Simulation summary

HfTaVC3 in P3m1, constrained to the VTaNbC3 lattice by LDA (VWN) → density of electronic states g(E) within roughly 0.2 eV on either side of the Fermi level 0.282 states/eV per atom
ReMoSe4, nanosheet by revPBE → density of electronic states g(E) within roughly 0.2 eV on either side of the Fermi level 0.422 states/eV per atom
Nb2CN in Pmmn, -1% uniaxial strain along [001] by PW91 → density of electronic states g(E) within roughly 0.2 eV on either side of the Fermi level 0.414 states/eV per atom
MoTiSr2O6 in I4/m, +2% (110) biaxial strain by r2SCAN → density of electronic states g(E) within roughly 0.2 eV on either side of the Fermi level 0.292 states/eV per atom, spin polarisation near the Fermi level 74.65 %, largest atomic spin magnetic moment 0.898 μ_B
AgCo3 in Pmmm, +1.5% (001) biaxial strain by PBEsol → density of electronic states g(E) within roughly 0.2 eV on either side of the Fermi level 1.104 states/eV per atom, average electron speed at the Fermi level 2.776 10⁵ m/s, spin polarisation near the Fermi level -72.55 %, largest atomic spin magnetic moment 1.705 μ_B, direction-averaged in-plane stress σip (positive for tension) 4.212 GPa
α-Sn in Fd-3m, -1% biaxial strain in the (111) plane by RPBE → density of electronic states g(E) within roughly 0.2 eV on either side of the Fermi level 0.038 states/eV per atom
Mn2Ni4PbGa in R-3m by vdW-DF-cx → density of electronic states g(E) within roughly 0.2 eV on either side of the Fermi level 0.581 states/eV per atom, spin polarisation near the Fermi level -15.35 %, largest atomic spin magnetic moment 3.488 μ_B
W2CSi in R-3m by r2SCAN → density of electronic states g(E) within roughly 0.2 eV on either side of the Fermi level 0.515 states/eV per atom, average electron speed at the Fermi level 5.261 10⁵ m/s
cubic molybdenum monocarbide, constrained to the NbC lattice by PBEsol → density of electronic states g(E) within roughly 0.2 eV on either side of the Fermi level 0.692 states/eV per atom, average electron speed at the Fermi level 5.437 10⁵ m/s, largest atomic spin magnetic moment 0.000 μ_B
B2 nickel monoaluminide by RPBE → density of electronic states g(E) within roughly 0.2 eV on either side of the Fermi level 0.430 states/eV per atom
Bi2Sb in C2/m, +1% uniaxial strain along [001] by PBEsol (remark: doubtful) → density of electronic states g(E) within roughly 0.2 eV on either side of the Fermi level 0.111 states/eV per atom
FeCr3Si4 in R3 by LDA → density of electronic states g(E) within roughly 0.2 eV on either side of the Fermi level 0.755 states/eV per atom, spin polarisation near the Fermi level -7.30 %, largest atomic spin magnetic moment 0.969 μ_B
Mn6Ga2CN in P4/mmm, -2.25% uniaxial strain along [001] by rSCAN → density of electronic states g(E) within roughly 0.2 eV on either side of the Fermi level 0.588 states/eV per atom, spin polarisation near the Fermi level -31.67 %, largest atomic spin magnetic moment 2.991 μ_B
WTa in Cmmm, +3% [010] uniaxial strain, lateral dimensions fixed by PW91 → density of electronic states g(E) within roughly 0.2 eV on either side of the Fermi level 0.761 states/eV per atom, average electron speed at the Fermi level 6.324 10⁵ m/s
NiIrRu2 in P2/m, at a pressure of 10 GPa by PBEsol → density of electronic states g(E) within roughly 0.2 eV on either side of the Fermi level 1.160 states/eV per atom, average electron speed at the Fermi level 4.032 10⁵ m/s
AgPd2AuIn2 in P3m1, +1.6% biaxial strain in the (11-20) plane, other dimensions held by PBE → density of electronic states g(E) within roughly 0.2 eV on either side of the Fermi level 0.383 states/eV per atom
TaGeSi in P4/mmm, on the lattice of WGeSi by PBEsol → density of electronic states g(E) within roughly 0.2 eV on either side of the Fermi level 0.252 states/eV per atom
Pb2GeSi5 in Cm, -3% uniaxial strain along [010] by PBEsol → density of electronic states g(E) within roughly 0.2 eV on either side of the Fermi level 0.091 states/eV per atom, energy difference ΔE with respect to the unstrained lattice 6.376 meV per atom, uniaxial stress σ (positive in tension) -2.813 GPa
RuVO4 in Cmmm by BLYP → density of electronic states g(E) within roughly 0.2 eV on either side of the Fermi level 0.569 states/eV per atom
Fe2RuScO6 in R3 by PBE → density of electronic states g(E) within roughly 0.2 eV on either side of the Fermi level 0.428 states/eV per atom, spin polarisation near the Fermi level -77.51 %, largest atomic spin magnetic moment 3.609 μ_B
Ni3Pt in P2/m, at a pressure of 4 GPa by PBEsol → density of electronic states g(E) within roughly 0.2 eV on either side of the Fermi level 1.445 states/eV per atom, average electron speed at the Fermi level 2.697 10⁵ m/s, spin polarisation near the Fermi level -53.10 %, largest atomic spin magnetic moment 0.702 μ_B
palladium by PBEsol → density of electronic states g(E) within roughly 0.2 eV on either side of the Fermi level 2.244 states/eV per atom, average electron speed at the Fermi level 2.781 10⁵ m/s
C16 Zr2Ni in I4/mcm, -4.5% uniaxial strain along [100] by r2SCAN → density of electronic states g(E) within roughly 0.2 eV on either side of the Fermi level 0.926 states/eV per atom, energy difference ΔE with respect to the unstrained lattice 6.834 meV per atom, uniaxial stress σ (positive in tension) -2.749 GPa
MoW4N5 in P-6m2, +2% biaxial strain in (0001), no Poisson relaxation by LAK → density of electronic states g(E) within roughly 0.2 eV on either side of the Fermi level 0.575 states/eV per atom, energy difference ΔE with respect to the unstrained lattice 19.39 meV per atom, direction-averaged in-plane stress σip (positive for tension) 15.08 GPa
PdHfSe4 in P2/m by LAK (remark: doubtful) → density of electronic states g(E) within roughly 0.2 eV on either side of the Fermi level 0.077 states/eV per atom
TaHf in Cmmm, under +3% shear between [001] and [010] by PBE → density of electronic states g(E) within roughly 0.2 eV on either side of the Fermi level 1.691 states/eV per atom, average electron speed at the Fermi level 4.020 10⁵ m/s, energy difference ΔE with respect to the unstrained lattice 0.788 meV per atom, τ_shear 0.358 GPa
Hf5Te4 in I4/m, constrained to the Ti5Te4 lattice by LAK → density of electronic states g(E) within roughly 0.2 eV on either side of the Fermi level 0.442 states/eV per atom
Pb2SnCdLi2 in R3m by r2SCAN → density of electronic states g(E) within roughly 0.2 eV on either side of the Fermi level 0.304 states/eV per atom
Fe3Cu5 in P4mm by PBE → density of electronic states g(E) within roughly 0.2 eV on either side of the Fermi level 0.605 states/eV per atom, spin polarisation near the Fermi level -50.26 %, largest atomic spin magnetic moment 2.642 μ_B
PdPtMg2 in Fm-3m, ε_[111] = +1%, uniaxial by LDA → density of electronic states g(E) within roughly 0.2 eV on either side of the Fermi level 0.356 states/eV per atom, average electron speed at the Fermi level 7.931 10⁵ m/s
AgAuTa6 in Pm-3 by MS2 → density of electronic states g(E) within roughly 0.2 eV on either side of the Fermi level 1.389 states/eV per atom
CoRu5 in P-6m2 by LDA → density of electronic states g(E) within roughly 0.2 eV on either side of the Fermi level 0.941 states/eV per atom, spin polarisation near the Fermi level 1.38 %, largest atomic spin magnetic moment 0.938 μ_B